| Compound | Symmetry | Case | Functional | Remark | WF [eV] | measured |
|---|---|---|---|---|---|---|
| Al2 Cu1 S4 | - | tin substitutional on aluminum (4-fold site) in a sheet, 1 in every 8 substituted | revPBE | doubtful | 6.54 | - |
| C1 Mo1 N1 Ti3(010) surface | Imm2 | 6.3 Å thin film | DFT (PBEsol) | - | 3.56 | - |
| Bi2 Ca2 O1 Sr2(100) surface | Imm2 | 12.0 Å thin film | hybrid DFT (HSE06) | doubtful: the step to a band edge, which was taken from another method's bands, may not hold here | 3.36 | - |
| orthorhombic Mo2C(010) surface | - | 12.0 Å thin film | DFT (PBEsol) | - | 4.19 | Mo2C (phase not stated): work function = 4.74 eV |
| Co | - | (110) film, thickness ~8 Å, Ni replacing the outermost Co atoms | DFT (PBE) | - | 4.46 | - |
| Si6 V1 W2(001) surface | Immm | 4.8 Å thin film | DFT (PBEsol) | - | 4.96 | - |
| ordered Ta0.5Nb0.5Sb(010) surface | Imm2 | 3.7 Å thin film | DFT (PBE) | - | 4.81 | - |
| Cu1 O2 Sn1 | P4mm | sheet, 1 monolayer | DFT (LDA) | - | 5.44 | - |
| In1 N2 Y1(100) surface | P4/nmm | 8.6 Å thin film | DFT (PBEsol) | - | 3.64 | - |
| B31 NiSi(110) surface | - | 8.4 Å thin film | DFT (PBE) | - | 4.59 | NiSi (Pnma): work function = 4.84 eV |
| Ag1 Li2 Sn2(001) surface | I41/amd | 14.9 Å thin film | WC | - | 3.92 | - |
| ordered Hf0.5Zr0.5H2(010) surface | C2/m | 7.0 Å thin film | DFT (r2SCAN) | - | 2.86 | - |